Calculated properties

rhombohedral PdNi (space group R-3m), Al substitutional on Ni, 25% Al
functional: LDA
remark: doubtful
DOS near E_F (about ±0.4 eV): 1.122 states/eV per atom
spin polarization near the Fermi level: -26.26 %

hexagonal LaAu3 (space group P63/mmc)
functional: PBEsol
computed energy band gap: 0.00 eV

K2WCl6 (space group Fm-3m)
functional: SevenNet-l3i5 (machine-learned potential)
ΔH_f: -1.41 eV atom⁻¹
experiment: formation enthalpy = -1380 kJ/mol (single crystal, 298 K)

scheelite-type calcium selenate
functional: LDA
computed width of the largest electronic gap close to E_F: 3.284 eV
computed energy separation between the highest filled and lowest empty states: 3.284 eV

tetragonal ordered Hf0.5Ti0.5O2(100) (space group P-421m), 4.7 Å film
functional: LDA
ionization potential: 8.09 eV

monoclinic SnZnSi2O6(001) (space group C2/c), 5.1 Å film
functional: r²SCAN
average nearest-neighbor distance: 1.686 angstrom
geometric slab thickness excluding atomic radii: 4.078 angstrom
minimum interatomic distance: 1.577 angstrom

tetragonal SrNi2Ge2(101) (space group I4/mmm), 11.5 Å film
functional: PBE
DOS near E_F (about ±0.2 eV): 0.710 states/eV per atom

monoclinic Zr2NbMoC4(010) (space group C2/m), 8.0 Å film
functional: r²SCAN
remark: doubtful: it includes the strain energy of another functional's geometry
surface energy γ: 2.99 J m-2

tetragonal AgAu(101) (space group P4/mmm), 11.7 Å film
functional: PBEsol
average nearest-neighbor distance: 2.854 angstrom
geometric slab thickness excluding atomic radii: 9.403 angstrom
minimum interatomic distance: 2.854 angstrom

ZrHfO4 (space group P-4m2)
functional: PBE
unit-cell edge length a: 3.612 angstrom
cell parameter along the c axis: 5.262 angstrom

BaCdOSe (space group Pm)
functional: PBE
computed energy band gap: 0.43 eV

Janus SnSSe (space group P3m1), sheet, 1 layer
functional: PBEsol+D3(BJ)+SOC
remark: doubtful
conduction band minimum below the vacuum level: 5.44 eV

rhombohedral lanthanum yttriate (LaYO3) (space group R32), (10-10) face, 3.5 Å film
functional: SevenNet-l3i5 (machine-learned potential)
surface energy γ: 0.60 J m-2

orthorhombic ordered Cd0.5Hg0.5Cl0.75I1.25 (space group Pmm2), neutral native I interstitial, 24-atom cell
functional: LDA
remark: doubtful
net μ_spin per cell: 0.318 μB
maximum local spin moment: 0.154 μB

TiO2 (space group P3221)
functional: PBE
density: 2.193 g cm⁻³
average nearest-neighbor distance: 1.822 angstrom
unit-cell edge length a: 5.756 angstrom
cell parameter along the c axis: 6.324 angstrom
mean separation ⟨d⟩ between titanium and its 4 closest neighbors: 1.822 angstrom
experiment: TiO2 (phase not stated): density = 4.24 g/cm³ (ceramic, true density)

tetragonal Mg4AlNbO8 (space group I-4), neutral H interstitial, 28-atom cell
functional: PBE
net μ_spin per cell: 0.926 μB

CsCl-type caesium iodide(110) (space group Pm-3m), 6.6 Å film
functional: PBE
conduction band minimum below the vacuum level: 1.60 eV
experiment: CsI (Pm-3m): electron affinity = 0.1 eV

hexagonal tantalum(IV) selenide (TaSe2) (space group P63/mmc), 2D sheet, 1 layer
functional: LDA
Fermi-level density of states: 0.886 states/eV per atom

chromium monoantimonide (CrSb), thin film exposing the (10-10) face, about 10 Å thick, with P for the outermost Sb
functional: PBE
DOS near E_F (about ±0.2 eV): 0.603 states/eV per atom
spin polarization near the Fermi level: 45.48 %
maximum local spin moment: 3.070 μB

HfSSe (space group P-3m1), sheet, 1 layer
functional: PBE
remark: doubtful
conduction band minimum below the vacuum level: 5.10 eV

tetragonal ordered Si0.5Ge0.5C(100) (space group P-4m2), 11.0 Å film, hydrogen-capped
functional: r²SCAN
computed energy band gap: 2.20 eV

hexagonal zinc telluride (ZnTe) (space group P6422), (10-10) face, 9.9 Å film
functional: MACE-MPA-0 (machine-learned potential)
surface energy γ: 0.21 J m-2
experiment: ZnTe (F-43m): surface energy = 0.56 J/m² ((110) face, fracture energy, fracture experiments)

trigonal BiYO3 (space group P3m1)
functional: PBE
volume per atom: 14.8 Å³/atom

monoclinic NbSSe (space group Pm), neutral H interstitial, 36-atom cell
functional: optB88-vdW
DOS near E_F (about ±0.4 eV): 0.580 states/eV per atom

hexagonal Ti3Se4(0001) (space group P63/m), 8.9 Å film
functional: PBE
average nearest-neighbor distance: 2.501 angstrom
geometric slab thickness excluding atomic radii: 7.946 angstrom
minimum interatomic distance: 2.432 angstrom

tetragonal CsTlClI(110) (space group P4mm), 6.8 Å film
functional: WC
conduction band minimum below the vacuum level: 1.59 eV

rhombohedral ordered Mg0.2Zn0.8S (space group R3m)
functional: PBE
elastic stiffness c13: 38.17 GPa
elastic stiffness c33: 125.7 GPa
elastic stiffness c44: 23.74 GPa

cubic ordered In0.5Ga0.5(110) (space group Pm-3m), 15.0 Å film
functional: PBE
remark: doubtful: it includes the strain energy of another functional's geometry
surface energy γ: 0.28 J m-2

Cd3Hg2S3Se2 (space group R3m), (11-20) surface, 8.6 Å film
functional: PBE+D3(BJ)
ionization potential: 5.58 eV

3R-WS2 (space group R3m), sheet, 1 layer
functional: LDA
conduction band minimum below the vacuum level: 4.10 eV

orthorhombic ordered Al0.25In0.75P0.5As0.5 (space group Fmm2)
functional: PBEsol
electron effective mass m*: 0.05 m_e

HfGeO4 (space group I41/a), neutral O interstitial, 24-atom cell
functional: PBE
maximum host-atom displacement: 0.874 angstrom